Simulation summary

Compound & Symmetry & Case & Method & Remark & Result \\
\hline
gas-phase dissociative ionization e⁻ + La(SiMe3)Cl2 → La(SiMe3)Cl + Cl⁺ + 2 e⁻ & - & - & r²SCAN-D4//ωB97X-D3(BJ) & not checked against measurements & thermochemical threshold E$_{th}$(0 K) 18.47 eV \\
the gas-phase ligand exchange SiH2(CH2CH3)(N(CH3)2) + Zn(C2H5)2 → SiH(CH2CH3)2(N(CH3)2) + ZnH(C2H5) & - & - & ωB97M-V//ωB97X-D3(BJ) & not checked against measurements & activation enthalpy ΔH‡ at 298 K for the singlet pathway from isolated reactants 78.5 kJ/mol \\
aluminum nitride & - & complex of calcium on the aluminum site and titanium on the aluminum site, charge -1, spin 1/2, about Cs symmetry, nucleus: Al with 4 N at 1.86 to 1.90 Å, 3.12 Å from the atom with the most spin, mean of 2 alike & hybrid DFT (HSE06) & the isotropic part lacks core polarization & isotropic hyperfine parameter a for ²⁷Al 7.43 MHz; b(²⁷Al) = (A$_{∥}$ − A$_{iso}$)/2 0.86 MHz \\
second transition state of the Si-N bond-breaking wet-etch reaction between aqueous HF and Si(OH)$_{3}$-NH$_{2}$ (SiN_x cluster model) & - & no further explicit waters, etchant at 1 mol/L, associative path; at this point: Si-N breaks & B3LYP-D4/C-PCM & - & r(Si–N_leaving) 2.780 Å; unsigned wavenumber of the imaginary mode 151 cm⁻¹ \\
OH-terminated monoclinic ZrO$_{2}$(-111) (4.5 bridging OH nm⁻²) & - & band of the bend of OH bonded to Hf and two Zr (the lower in wavenumber of 2 such; one mode per cell) at the reacting site before the step O-HfCl3* + H2O → O-HfCl2(OH)* + HCl (earlier: HfCl4 binds at O-H and loses Cl as HCl), 1.3 nm² surface cell & r²SCAN+rVV10 & not checked against measurements & IR intensity per cell with the field normal to the surface 9.1 km/mol \\
beta-Si$_{3}$N$_{4}$ (0001) (clean surface) & - & N atom (bonded to 2 C and Ti) of intact adsorbed Ti(NMe2)4, adsorbate coverage of 0.67 per nm² & r²SCAN ΔSCF on r²SCAN+rVV10 geometries & its lab check passed, but had no case like this; the surface is metastable, as it has a lower form; at best metastable, as a reacted form is lower & initial-state component of the N 1s binding energy shift with respect to the substrate line 2.47 eV \\
diamond cubic Si & Fd-3m & C on Si's site next to C on Si's site, net spin 1 μB at charge -1 and 0 μB at charge -2 & DFT (r2SCAN) & the pair isn't bound at some charges; such energies were too low in their lab check & E$_{opt}$ (vertical), electron photoionization to the conduction band from charge -2 0.12 eV; vertical transition energy for radiative hole capture, initial charge state -2 0.65 eV \\
ordered In$_{0.25}$Al$_{0.75}$As & P-43m, No. 215 & lithium on the indium site, alloy with ordered site occupancies & DFT (r2SCAN) & - & unpaired electron number in the q = -1 state 1; unpaired electron number in the q = -2 state 0.0; m$_{loc}$(Li), q = -1, PAW-sphere projection 0.02 μB \\
Ti$_{2}$CN & I4$_{1}$/amd, No. 141 & indium hopping between interstitial positions, alloy with ordered site occupancies & DFT (r2SCAN) & - & Bader atomic charge of indium in the transition-state configuration 0.95 e; magnetic moment of In at the transition state 0 μB; relaxation volume at the saddle point 30.9 Å3; shortest In-N interatomic distance at the saddle point 1.95 Å; shortest In-C interatomic distance at the saddle point 1.99 Å; shortest In-Ti interatomic distance at the saddle point 2.28 Å \\
titanium aluminum nitride TiAlN$_{2}$ & I4$_{1}$/amd, No. 141 & argon hopping between interstitial positions, Ar on the N site with that N atom displaced, slowest direction, along [001] & PBEsol + harmonic transition-state theory on rescaled r²SCAN geometries and vibrations & not checked against measurements; the small cell strains the interstitial, raising its energy; the small cell strains the saddle, raising its energy; most of the impurity would be trapped at vacancies, so a measured diffusivity would be lower & log₁₀ D (D in m²/s) at 100 °C -43.1; log₁₀ D (D in m²/s) at 400 °C -26.8; log₁₀ D (D in m²/s) at 800 °C -19.3; activation energy for diffusion from the Arrhenius slope at 400 °C 2.70 eV; log₁₀[D₀/(m² s⁻¹)] at 400 °C -6.6 \\
gaseous TaCl3F2 & - & - & ωB97X-D3(BJ) & - & molecular dipole moment 0.01 D \\
amorphous CaMgSi2O6 & - & one H2 molecule, at one cell's bottleneck, in a ring of 4 Ca, 1 Mg, 1 Si and 6 O atoms, centred 1.93 Å from the nearest atom of the undisturbed glass, closest contact H to O 2.01 Å, at the transition state & r²SCAN+rVV10 & a learned potential made the glass & overall charge on the molecule by Bader partitioning -0.01 e; intramolecular bond distance 0.746 Å; largest single-atom displacement of the glass network 0.29 Å; host strain energy 0.25 eV \\
a free-standing (100) film of 6 cation layers cut from polar orthorhombic (Pca21) HfO2 & - & polar axis c, 1×2 cell, bare, doped with 2 Nd for Hf and 1 O vacancy per 51 Å² cell, dopants in the second cation layer & one-shot HSE06 on r²SCAN+rVV10 orbitals and geometries & not checked against measurements; the doped film is only metastable; the k-mesh can miss a band edge; 4f levels left out & IE (dopant-side face) 7.49 eV; ionisation energy of the far face 8.45 eV; electron affinity (E$_{vac}$ − E$_{C}$), near-dopant face 3.00 eV; surface electron affinity on the side of the slab furthest from the dopant atoms 3.96 eV; calculated energy gap (counting any surface states) 4.49 eV \\
amorphous GeSe2 & - & reaction Se-Se + CH3OH → Se-OCH3 + H-Se of one molecule with one Se-Se bond, at one 2.31 Å bond picked for a low product, with the attacked Se bonded to 1 Se and 1 Ge, and the leaving Se to 1 Se and 1 Ge at an angle of 108° to the bond & PBE0-D3(BJ) on r²SCAN+rVV10 geometries & not checked against measurements; a learned potential made the glass & energy of the pre-reaction complex relative to the gas-phase molecule and the bare glass -0.47 eV \\
interstitial diffusion of N along the (101) twin boundary of MnP-type NiSi & - & - & RPBE & not checked against measurements; some host atoms leave their sites in the lowest form & defect segregation energy with respect to bulk NiSi (negative = bound) -1.48 eV \\
F-covered amorphous HfO$_{2}$ (6.7 F atoms/nm²) & - & ligand transfer F* + GeCl4 → Cl* + GeFCl3, which hands Cl to a top Hf atom (originally bonded to 5 F and 1 O), 1.19 nm² supercell & ωB97M-V//r²SCAN+rVV10 & r2SCAN+rVV10 missed its lab check on barriers; one patch of a glass that a learned potential made; the barrier may be largely the molecule's release from another site; the surface is metastable, as it has a lower form & forward activation barrier starting from the adsorbed reactant 0.94 eV; transition state energy with respect to the separated reactants 0.16 eV; transition-state energy relative to the adsorbed products 0.46 eV; effective activation energy E$_{a}$,eff (largest uphill climb from any state to a later one, desorption included) 1.10 eV \\
an extra Sb atom in amorphous Ir45Ta55 & - & relaxed from the largest voids, mean over sites & PBEsol on r²SCAN geometries & the same calculation in r2SCAN missed its lab check; a learned potential made the glass; single hops understate the barrier to diffusion & minimum single-hop barrier 1.65 eV \\
amorphous SiO$_{2}$ with fluorine, reconstructed & - & one impact of a neutral 50 eV Ar atom, incident 30° off normal, on a line 1.24 Å from O 2.6 Å below the top and 1.90 Å from Si 4.0 Å below the top, slab at 0 K, at peak force on the projectile & r²SCAN+rVV10 on r²SCAN geometries & not checked against measurements; one trajectory, not a mean; a learned potential made the glass & potential energy change ΔE$_{pot}$ from the resting slab and far-off projectile 7.65 eV \\
gallium arsenide & - & gold interstitial, total magnetization (μB): 1 for q = 0, 0 for q = -1, metastable minimum for q = -1 & HSE06 + one-dimensional multiphonon theory & one charge is never the lowest (negative U); such values missed their lab check badly, and real capture can be far faster & direct multiphonon-emission cross section for conduction-band electron capture at room temperature, q = 0 1.5e-14 cm²; direct multiphonon-emission cross section for conduction-band electron capture at 150 K, q = 0 2.7e-14 cm²; direct multiphonon-emission cross section for conduction-band electron capture at 450 K, q = 0 1.1e-14 cm²; C$_{n}$ (300 K, direct multiphonon capture, defect charge q = 0 before capture) 7.2e-07 cm³/s; E$_{a}$ of the electron capture cross section around 300 K, defect initially in charge state 0 -0.02 eV \\
cleavage of SiHCl$_{3}$* into SiCl$_{3}$* + H* on a CoSi$_{2}$(111) slab terminated by Si and pre-covered by 3.4 acac per nm² & - & 1.49 nm² cell, acac: acetylacetonate & harmonic transition-state theory on optB88-vdW//rev-vdW-DF2 & the same calculation in rev-vdW-DF2 missed its lab check on clean surfaces' barriers; the layer has a lower arrangement that the search missed; counts from the reactant's rearranged layer; the barrier may be too low, as DFT didn't follow the whole path; a lower path may have been missed; may be too fast, as any rise to the separated fragments isn't counted & decadic logarithm of the reactive sticking coefficient at 300 °C in the absence of blocking by the layer -17.5 \\
amorphous In-Ga-Zn oxide (In:Ga:Zn = 1:3:6) & - & Ga atom (neighbours O at 1.87, 1.89, 1.95 and 2.00 Å; nearest metal Ga at 2.68 Å; 3.56 Å from the defect) at an O vacancy holding one H (charge 0; as H on metal; the missing O was bonded to 1 Ga and 3 Zn; nearest metals Zn at 1.5 Å, Ga at 2.0 Å, Zn at 2.5 Å, Ga at 3.1 Å and Zn at 3.1 Å) & DFT (r2SCAN) & not checked against measurements; a learned potential made the glass; this method's Ga and In couplings were 30 to 70% too small in two measured radicals; the isotropic part lacks core polarization; this form is never the stable one in HSE06 & ⁶⁹Ga isotropic hyperfine coupling constant 330 MHz; ⁶⁹Ga principal hyperfine coupling (smallest in magnitude) 298 MHz; intermediate-magnitude ⁶⁹Ga A-tensor principal component 301 MHz; largest-magnitude principal value of the ⁶⁹Ga hyperfine tensor 390 MHz \\
theta-alumina & - & complex of nitrogen on the oxygen site and nitrogen on the oxygen site, charge +1, spin 1/2, on the O site with 3 Al at a mean 1.79 Å and the O site with 3 Al at a mean 1.79 Å, about C2h symmetry, nucleus: Al with 5 O at 1.85 to 2.00 Å and 1 N at 2.04 Å, 2.04 Å from the atom with the most spin, mean of 2 alike & hybrid DFT (HSE06) & this charge is never the stable one & ²⁷Al quadrupolar coupling constant 2.62 MHz; nuclear quadrupole coupling asymmetry η 0.13; spin density integrated over the atom's Voronoi cell -0.002 electrons; s-projected spin magnetization within the atom's PAW sphere -0.001 electrons; local p-channel spin population (PAW-sphere projection) -0.002 electrons \\
gas-phase formation of CrH(O)$_{2}$Cl and SiCl(CH$_{3}$)$_{3}$ from CrO$_{2}$Cl$_{2}$ and SiH(CH$_{3}$)$_{3}$ via ligand exchange & - & - & ωB97X-D3(BJ) & a species has a lower, rearranged form & ΔS$_{rxn}$ at 298 K and 1 bar 10.2 J/(mol K); ΔZPVE from reactants to products -2.5 kJ/mol \\
vanadium nitride & P-6m2, No. 187 & indium hopping between interstitial positions & DFT (r2SCAN) & - & Bader atomic charge of indium in the transition-state configuration 1.13 e; magnetic moment of In at the transition state 0 μB; relaxation volume at the saddle point 28.5 Å3; shortest In-N interatomic distance at the saddle point 1.94 Å; shortest In-V interatomic distance at the saddle point 2.23 Å \\